First-principles data

* Zr2MoRh [P4/mmm]: mBEEF E_form -0.50 eV/atom
* Ti2VNi [P4/mmm]: PBEsol density of states within about 0.2 eV of the Fermi energy 1.114 states/eV per atom, avg. Fermi velocity vF 3.027 10⁵ m/s, VRH shear modulus G 47.66 GPa, Hill Young's modulus EH 130.2 GPa, elastic stiffness constant C11 200.6 GPa, elastic stiffness constant C12 167.4 GPa
* In2Al2AsSb3 [P3m1]: PET-MAD-S 1.6+D3(BJ) (machine-learned potential) (remark: without LO-TO splitting) maximum zone-center phonon frequency (no LO-TO splitting) 355 cm-1
* rhombohedral TlSbF6 [R-3, No. 148]: PBEsol lowest zone-centre optic mode frequency (negative when imaginary) 30.94 cm-1, ε∞ (isotropic average) 2.499, static refractive index n(0) averaged over directions 1.581, birefringence Δn (ne − no) 0.026
* hexagonal MoB4 [P63/mmc, No. 194]: SCAN atomic volume 8.2 Å^3/atom
* tetragonal YCoGe [P4/nmm, No. 129]: r²SCAN density of states within about 0.4 eV of the Fermi energy 0.779 states/eV per atom, maximum zone-centre vibrational frequency of the computational cell 252.2 cm-1
* ScMgAl [Imma]: HSE06 E_form -0.23 eV/atom
* triclinic MgHgSi2As3P [P1, No. 1]: r²SCAN E_form -0.26 eV/atom
* tetragonal CaGa2Se4 [P-42m, No. 111]: HISS calculated band gap Eg 2.37 eV
* Ca3ZnAl3Sn2 [P-62m]: LDA (remark: doubtful: it includes the strain energy of another functional's geometry) E_form -0.47 eV/atom
* tetragonal TiSnO4 [I-4m2, No. 119]: PBEsol calculated lowest direct bandgap 2.708 eV
* tetragonal NiCuS2 [P-4m2, No. 115]: SCAN+rVV10 density of states within about 0.4 eV of the Fermi energy 0.913 states/eV per atom
* tetragonal NaAlS2 [I-42d, No. 122]: PBEsol ε(0) 7.8
* rhombohedral ScGa2AlN4 [R-3m, No. 166]: OFR2 conduction-band effective mass 0.54 mₑ
* rhombohedral Mg2SnGeS6 [R3, No. 146]: PBEsol lowest zone-centre optic mode frequency (negative when imaginary) 89.32 cm-1
* SrYCd4 [I-4m2]: SevenNet-0 (machine-learned potential) atomic volume 29.1 Å^3/atom
* monoclinic HfZrS2Se2 [C2/m, No. 12]: rVV10 calculated lowest direct bandgap 0.438 eV
* cubic Ca2FeH6 [Fm-3m, No. 225]: PBEsol conduction-band effective mass 0.97 mₑ
* orthorhombic InGa3AlSb5 [Imm2, No. 44]: PET-OMat-S (machine-learned potential) E_form -0.13 eV/atom
* orthorhombic In2Te [Cmcm, No. 63], +1% (100) biaxial strain: HISS+SOC density of states within about 0.2 eV of the Fermi energy 0.277 states/eV per atom, strain energy per atom 0.916 meV atom⁻¹, mean biaxial stress (tension positive) 0.513 GPa
* Ba3SrTa2Se9 [P-3m1]: MACE-MPA-0 (machine-learned potential) E_form -1.33 eV/atom
* tetragonal NbV2 [I41/amd, No. 141]: r²SCAN a-axis lattice constant 5.037 Å, lattice parameter c 7.133 Å, ρ 7.149 g/cm^3, mean distance to the closest neighbouring atom 2.664 Å, average nearest-neighbor distance around Nb (CN = 16) 2.987 Å
* La2YSnN [P4/mmm]: TM calculated band gap Eg 0.00 eV
* tetragonal Sr3PbSe4 [P4/mmm, No. 123], +0.5% (001) biaxial strain: HSE06 calculated lowest direct bandgap 1.804 eV